compound & space group & case & functional & average DOS within approximately ±0.4 eV of the Fermi level [states/eV per atom] \\
\hline
1T-ZrTe2 & P-3m1 & Au substituting for Zr, 1 in 9 & rVV10 & 0.383 \\